Calculated properties

We ran LDA on r2SCAN+rVV10 geometries on a substrate-free Hf0.5Zr0.5O2 film 6 cation layers thick, cut parallel to the (110) plane of the tetragonal P42/nmc crystal (indices based on a 3.6 × 3.6 × 5.2 Å unit cell, layered Hf/Zr ordering, 1 adsorbed NH3 per face, 26 Å² surface cell) (remark: not checked against measurements) and found that its polymorph energy of the bulk from which the slab was cut, measured from the monoclinic (P21/c) bulk is 84.7 meV per cation.
When a substrate-free HfO2 film 5 cation layers thick, cut parallel to the (101) plane of the tetragonal P42/nmc crystal (indexing cell: 3.6 × 3.6 × 5.2 Å, supercell: 1×2, surfaces: bare) is calculated with PBEsol on r2SCAN+rVV10 geometries (remark: not checked against measurements), the polymorph energy of the bulk from which the slab was cut, measured from the monoclinic (P21/c) bulk is 134.8 meV per cation.
We ran r2SCAN on r2SCAN+rVV10 geometries on a free-standing (111) slab of polar orthorhombic (Pca21) ZrO2 with 8 cation layers (c as the polar axis, uptake of 4 H2O per surface in a 46 Å² cell) (remark: not checked against measurements) and found that its polymorph energy of the bulk from which the slab was cut, measured from the monoclinic (P21/c) bulk is 50.0 meV per cation.